r²SCAN gives a near-interface P–H complex (P on the Si site) in HfO₂/Si(001) (at a depth of 0.4 Å in Si, measured from interface 1 between its upper (001) face and HfO₂) (remark: one site in one model; this method missed its lab check) a relaxed P-H bond length, charge 0 of 1.420 Å, a harmonic P-H stretch frequency at charge 0 of 2308 cm⁻¹, an anharmonically corrected P-H stretching frequency, q = 0 of 2200 cm⁻¹, a harmonic vibrational frequency of the P-D stretch, charge 0 of 1658 cm⁻¹ and a P-D stretch frequency including anharmonicity, defect charge 0 of 1603 cm⁻¹.